Calculated properties

## BaSnO3 [Pm-3m], cubic perovskite structure
DFT (r2SCAN) results
QTAIM atomic charge of Ba surrounded by 12 O: 1.58 e
QTAIM atomic charge of Sn surrounded by 6 O: 2.57 e
QTAIM atomic charge of O surrounded by 2 Sn: -1.38 e